Q: What does HSE06 hybrid DFT give for ZnAgCuGeS4 (I-4, #82) (remark: doubtful: it includes the strain energy of another functional's geometry)?
A: The formation energy is -0.50 eV atom⁻¹.

Task: estimate the r2SCAN meta-GGA result for Ta3AlB8 (P6/mmm).
Answer: formation energy -0.52 eV atom⁻¹

Task: estimate the rev-vdW-DF2 result for TiZr2TaN4 (Pmm2, #25) (remark: doubtful: it includes the strain energy of another functional's geometry).
Answer: formation energy -1.72 eV atom⁻¹

Task: estimate the r2SCAN meta-GGA result for Ga4Au2Sc (R-3m, #166).
Answer: formation energy -0.41 eV atom⁻¹

Task: estimate the DFT-LDA result for Lu2TeSeH2 (P-6m2, #187) (2 + 2 superlattice).
Answer: formation energy -1.33 eV atom⁻¹

Q: What does DFT (PBEsol) give for InSnSeS (R3m, #160)?
A: The formation energy is -0.36 eV atom⁻¹.

Task: estimate the r2SCAN meta-GGA result for Cd2Rb2SSe2 (C2/m, #12).
Answer: formation energy -1.08 eV atom⁻¹

Q: What does r2SCAN meta-GGA give for In4MgAgLa (P4/mmm, #123)?
A: The formation energy is -0.35 eV atom⁻¹.

Task: estimate the MACE-MPA-0 (machine-learned potential) result for SrNbO3 (I4/mcm).
Answer: formation energy -2.92 eV atom⁻¹

Q: What does HSE06 hybrid DFT give for Mn3TaGe2C2 (P3m1, #156) (remark: doubtful)?
A: The formation energy is 0.03 eV atom⁻¹.

Task: estimate the r2SCAN meta-GGA result for PtRh7 (Fm-3m, #225).
Answer: formation energy -0.01 eV atom⁻¹

Q: What does PET-MAD-S 1.6+D3(BJ) (machine-learned potential) give for Zn3CaSeTe3 (R3m, #160)?
A: The formation energy is -0.89 eV atom⁻¹.

Task: estimate the WC result for ZnMg7O8 (Cmmm, #65) (remark: doubtful: it includes the strain energy of another functional's geometry).
Answer: formation energy -2.80 eV atom⁻¹

Task: estimate the r2SCAN meta-GGA result for La4Zn4Ge2InSn (Imm2).
Answer: formation energy -0.68 eV atom⁻¹

Task: estimate the PET-MAD-S 1.6 (machine-learned potential) result for CsIrSe2 (P63/mmc).
Answer: formation energy -0.70 eV atom⁻¹

Task: estimate the r²SCAN+rVV10 result for Pb4AtI7 (Cm, #8).
Answer: formation energy -0.99 eV atom⁻¹